[crystal optics for second-harmonic generation (r2SCAN's bands, shifted to HSE06's gap)] ordered Sr₀.₅Ca₁.₅NBr (space group Pm, monoclinic): short-wavelength phase-matching limit of the SHG output = 822 nm, birefringence value (Δn) at λ = 1064 nm = 0.034
[crystal optics for second-harmonic generation (r2SCAN+rVV10's bands, shifted to HSE06's gap)] Pb(PF₆)₂ (space group P4̄m2, tetragonal): short-wavelength phase-matching limit of the SHG output = 388 nm, birefringence value (Δn) at λ = 1064 nm = 0.015, SHG walk-off angle (best PM direction, 1064 nm fundamental) = 0.6 degrees
[crystal optics for second-harmonic generation (r2SCAN+rVV10's bands, shifted to HSE06's gap)] La₃BiO₄Br₄ (space group Pmm2, orthorhombic): short-wavelength phase-matching limit of the SHG output = 404 nm, birefringence value (Δn) at λ = 1064 nm = 0.101
[crystal optics for second-harmonic generation (r2SCAN's bands, shifted to HSE06's gap)] Ca₂(NO₃)(OH)₃ (space group P6̄2m, hexagonal): short-wavelength phase-matching limit of the SHG output = 268 nm, birefringence value (Δn) at λ = 1064 nm = 0.085